Formula, Space group, Case, Functional, Remark, Result, lab value
tetragonal CoMn3, No. 123, -, r²SCAN, -, largest atomic magnetic moment 3.57 Bohr magnetons; volume magnetization μ_0M 1.06 T; magnitude of the spin polarization at the Fermi level 6 %; energy change from FM to the most stable non-FM ordering -226 meV per magnetic atom, -
tetragonal AlNiAsSe, No. 129, -, r²SCAN+rVV10, -, density 5.55 g/cc; signed distance to the hull of all other phases (positive above) 303 meV atom⁻¹; cohesive energy 3.96 eV/atom; D(E_F) 0.33 per eV per atom, -
tetragonal CoLuC, No. 131, -, r²SCAN, -, net magnetic moment μ 0.00 μB per atom, -
orthorhombic AlAu5Li2, No. 55, -, r²SCAN, -, net magnetic moment μ 0.00 μB per atom, -
triclinic Cu5O4F, No. 1, -, r²SCAN, -, V/N 11.0 Å³/atom, -
BiMoO4, P-1, -, r²SCAN+rVV10, -, largest atomic magnetic moment 0.42 Bohr magnetons; magnitude of the spin polarization at the Fermi level 0.00 %, -
orthorhombic AlMn3As3, No. 20, -, r²SCAN+rVV10, -, largest atomic magnetic moment 4.05 Bohr magnetons; volume magnetization μ_0M 0.08 T, -
cubic Cr4CuGdS8, No. 216, (100) facet, r²SCAN, may be polar, specific surface energy 0.55 J m⁻², -
Ag4PtSe3, C2/c, -, r²SCAN+rVV10, -, net magnetic moment μ 0.00 μB per atom, -
VOF, P21/c, -, r²SCAN+U, -, computed smallest direct gap 0.76 eV, -
CuInZrTe4, Cmcm, -, r²SCAN+rVV10, -, E_form -0.52 eV/atom, -
orthorhombic GeSeS3, No. 20, -, r²SCAN+rVV10, -, computed smallest direct gap 1.69 eV, -
tetragonal Bi3MnCa6N2, No. 139, (001) facet, r²SCAN+rVV10, -, work function Φ 4.10 eV, -
trigonal MoRuAu2O6, No. 143, -, r²SCAN, -, density 8.25 g/cc; signed distance to the hull of all other phases (positive above) 67 meV atom⁻¹; cohesive energy 4.72 eV/atom; D(E_F) 0.22 per eV per atom, -
rhombohedral Al3Au2, No. 166, -, r²SCAN, -, E_form -0.43 eV/atom, -
NiTiO3, R3c, (11-20) surface, r²SCAN+U, -, specific surface energy 1.56 J m⁻², -
AgZn5C3, P6mm, -, r²SCAN, -, density 5.96 g/cc; signed distance to the hull of all other phases (positive above) 139 meV atom⁻¹; cohesive energy 3.56 eV/atom; D(E_F) 0.19 per eV per atom, -
tetragonal Sc5Ge2, No. 123, -, r²SCAN, -, E_form -0.59 eV/atom, -
hexagonal HfN, No. 194, (20-21) facet, r²SCAN, -, specific surface energy 2.22 J m⁻², -
YSAG (Al3Sc2Y3O12), -, -, HSE06, -, computed smallest direct gap 6.11 eV, "band gap = 6.0 eV (garnet, 298 K)"
PmScSiO5, P-1, -, r²SCAN, -, density 4.94 g/cc; signed distance to the hull of all other phases (positive above) 23 meV atom⁻¹, -
Mg2P2O6·10H2O, P-1, -, r²SCAN+rVV10, -, E_form -1.47 eV/atom, -
CaSnO3, R-3, -, AFQMC on cohesion (with the RPA's size correction), -, E_coh (AFQMC) 5.21 eV/atom; ratio of the correlation contribution to the total cohesive energy 39 %, -
orthorhombic Re4TaC5, No. 38, (151) facet, r²SCAN, -, specific surface energy 3.33 J m⁻², -
orthorhombic Rh4MnW3, No. 25, -, r²SCAN, -, V/N 14.5 Å³/atom, -
monoclinic AuCo3O6, No. 12, -, r²SCAN+U, -, E_form -0.81 eV/atom, -
tetragonal Fe6Hf3H8, No. 88, -, PBEsol, -, E_form -0.22 eV/atom, -
Mn2MoF7, Cc, -, r²SCAN+U, -, density 4.16 g/cc; signed distance to the hull of all other phases (positive above) 57 meV atom⁻¹, -
tetragonal OsRu2O6, No. 136, -, r²SCAN, -, E_form -1.17 eV/atom, -
triclinic WBa2PN5, No. 2, -, r²SCAN, -, V/N 18.7 Å³/atom, -
monoclinic IrBa4O7, No. 5, -, HSE06, -, computed smallest direct gap 2.01 eV, -
MgCoRh2, Fm-3m, -, r²SCAN, -, K_0 171 GPa, -